DFT results

crystal & space group & case & method & remark & result \\
\hline
CuAsO$_{2}$ & P4mm & - & DFT-PBEsol & - & electronic density of states near the Fermi level (within about 0.2 eV) 0.273 states/eV per atom; mean magnitude of the group velocity on the Fermi surface 5.862 10⁵ m/s \\
PdNi & R$\bar{3}$m & - & DFT-PBE & - & formation energy 0.06 eV atom⁻¹ \\
Ta$_{2}$MnFe & P4/mmm & - & DFT (LDA) & - & net magnetic moment μ 0.17 μ_B/atom \\
SnSi$_{5}$C$_{6}$ & P3m1 & - & PET-OMat-S (machine-learned potential) & - & formation energy 0.01 eV atom⁻¹ \\
GeSb$_{2}$STe$_{3}$ & - & sheet, +0.8% uniaxial strain along a shortest lattice vector & DFT-r2SCAN & doubtful & ionization potential 4.51 eV \\
In2GaAlS6 & Cm & +1% biaxial strain in the (010) plane & DFT-PBEsol & - & a-axis length 13.16 Å; lattice parameter b 3.646 Å; cell parameter along the c axis 10.10 Å; crystal density 3.887 g/cm3; mean nearest-neighbour (NN) spacing 2.396 Å; minimum first-shell coordination distance d$_{min}$ of In 2.486 Å \\
La$_{2}$MnFeO$_{6}$ & Fm$\bar{3}$m & - & DFT-PBEsol & doubtful & electronic density of states near the Fermi level (within about 0.2 eV) 0.255 states/eV per atom; degree of spin polarisation around E$_{F}$ -97.27 % \\
KO$_{3}$Cl & Pnma & +6.75% shear strain between [001] and [100] & DFT-PBE & doubtful & direction-averaged hole mass m$_{h}$ (harmonic mean) 6.564 m0 \\
Ag5CuGaSn & Pmm2 & - & revPBE+D3(BJ) & - & atomic volume 16.6 A^3/atom \\
VFe2NiP2 & Pmc21 & - & DFT-PBE & - & formation energy -0.42 eV atom⁻¹ \\
marcasite FeS$_{2}$ & - & +2% biaxial strain in the (001) plane & DFT-r2SCAN & - & lowest zone-centre optic mode frequency (negative when imaginary) 205.8 1/cm \\
Sr$_{2}$HfGeO$_{6}$ & Fm$\bar{3}$m & - & PBEsol+U & - & atomic volume 12.3 A^3/atom \\
Cd$_{4}$Mn$_{7}$CoO$_{16}$ & P$\bar{4}$m2 & - & PBE+U & - & atomic volume 12.2 A^3/atom \\
ScAgBr$_{4}$ & P2/m & -2.4% uniaxial strain along [001] & PBE+D3(BJ) & - & atomic volume 27.8 A^3/atom \\
BaPdCdCu & F$\bar{4}$3m & - & SevenNet-0 (machine-learned potential) & - & atomic volume 23.6 A^3/atom \\
potarite (PdHg) & P4/mmm & - & DFT-PBEsol & - & electronic density of states near the Fermi level (within about 0.2 eV) 0.257 states/eV per atom; mean magnitude of the group velocity on the Fermi surface 9.859 10⁵ m/s; orientationally averaged unscreened plasma frequency 6.622 eV; free-carrier plasma energy in the ab plane 5.870 eV; unscreened plasma frequency along c 7.913 eV; direction-averaged ρλ 12.29 10⁻¹⁶ Ω m² \\